DFT results

Crystal & Symmetry & Functional & E_form [eV/atom] & experimental value \\
\hline
SiC & Cm & PET-MAD-S 1.6 (machine-learned potential) & -0.05 & SiC (phase not stated): formation enthalpy = -65.3 kJ/mol (298 K, marked uncertain) \\